DFT results

Ir1 Ni1 O4 (010) (Cmmm)
functional: RPBE
RPBE adsorption energy of H: -1.43 eV
*CH3 adsorption energy ΔE from RPBE: -0.18 eV
H adsorption energy minus CH3 adsorption energy (RPBE): -1.25 eV